Calculated properties

We ran r²SCAN on YWN2 (Pnma) and found that its ⟨ε_2^inter⟩ (800–2500 nm) is 11.

We ran r²SCAN on Ti2MoSn (P4/mmm) and found that its ⟨ε_2^inter⟩ (800–2500 nm) is 33.

When YRh2Si4 (Pnma) is calculated with r²SCAN, the ⟨ε_2^inter⟩ (800–2500 nm) is 21.

When AlHfIr2 (P4/mmm) is calculated with r²SCAN, the ⟨ε_2^inter⟩ (800–2500 nm) is 13.

When alpha-Ta5Si3 is calculated with r²SCAN, the ⟨ε_2^inter⟩ (800–2500 nm) is 39.

When RuTbAsO (P4/nmm) is calculated with r²SCAN, the ⟨ε_2^inter⟩ (800–2500 nm) is 4.6.

When PtPd8Te2 (C2/m) is calculated with r²SCAN, the ⟨ε_2^inter⟩ (800–2500 nm) is 58.

When Gd2RuOsP2O2 (P-4m2) is calculated with r²SCAN, the ⟨ε_2^inter⟩ (800–2500 nm) is 3.3.

When PdRhNi2 (Pmmm) is calculated with r²SCAN, the ⟨ε_2^inter⟩ (800–2500 nm) is 58.

When Mn2PrSi2 (I4/mmm) is calculated with r²SCAN, the ⟨ε_2^inter⟩ (800–2500 nm) is 20.

We ran r²SCAN on SnNiHo (Pnma) and found that its ⟨ε_2^inter⟩ (800–2500 nm) is 20.

We ran r²SCAN+rVV10 on CoCa (R-3m) and found that its ⟨ε_2^inter⟩ (800–2500 nm) is 23.

We ran r²SCAN on Au3AgLa2Ge4 (P-4m2) and found that its ⟨ε_2^inter⟩ (800–2500 nm) is 32.

We ran r²SCAN on V2Nb (P6_3/mmc) and found that its ⟨ε_2^inter⟩ (800–2500 nm) is 52.

We ran r²SCAN on AuAgSe2 (P2_1/c) and found that its ⟨ε_2^inter⟩ (800–2500 nm) is 19.

We ran r²SCAN on InTa4 (C2/m) and found that its ⟨ε_2^inter⟩ (800–2500 nm) is 51.

When Ti3PtN (Imma) is calculated with r²SCAN, the ⟨ε_2^inter⟩ (800–2500 nm) is 36.

When Ga3Cu2NiZrSc2 (Amm2) is calculated with r²SCAN, the ⟨ε_2^inter⟩ (800–2500 nm) is 28.

When Ir2WTa (Pmma) is calculated with r²SCAN, the ⟨ε_2^inter⟩ (800–2500 nm) is 25.

We ran r²SCAN on V2Mo2C3 (C2/m) and found that its ⟨ε_2^inter⟩ (800–2500 nm) is 47.

We ran r²SCAN on Ga2CoTi2 (I4_1/amd) and found that its ⟨ε_2^inter⟩ (800–2500 nm) is 23.

We ran r²SCAN on SnNbRu2 (I4/mmm) and found that its ⟨ε_2^inter⟩ (800–2500 nm) is 13.

When Cu2Rh4B3 (Amm2) is calculated with r²SCAN, the ⟨ε_2^inter⟩ (800–2500 nm) is 28.

When GaSb2O6 (P4_2/mnm) is calculated with r²SCAN, the ⟨ε_2^inter⟩ (800–2500 nm) is 1.0.